vdW-DF3-opt2 predicts that Bi₃S₄ (R3̄m, No. 166) has a ΔEf of -0.40 eV per atom.
PET-MAD-S 1.6 (machine-learned potential) gives InRu₂Y₃ (P4/mmm, No. 123) a ΔEf of -0.50 eV per atom.